Calculated properties

When A-type praseodymium(III) oxide [No. 164] is calculated with revPBE, the length of lattice vector a is 3.925 Å and the unit-cell parameter c is 6.216 Å. When Pr2O3 (P-3m1) is measured, a = 3.851, c = 5.996 Å (hexagonal La2O3 type).

When B2 ruthenium aluminide is calculated with vdW-DF3-opt2, the stiffness matrix element C33 is 330 GPa, the stiffness matrix element C44 is 126 GPa and the stiffness matrix element C66 is 126 GPa.

We ran PBE+D3 on phosphorus pentaselenide [No. 14] and found that its E_f is 0.0 eV/atom.

We ran PBE on Ta4AlC3 [P63/mmc] and found that its compression modulus is 238 GPa. As measured, it has a bulk modulus of 261 GPa (high-pressure X-ray diffraction).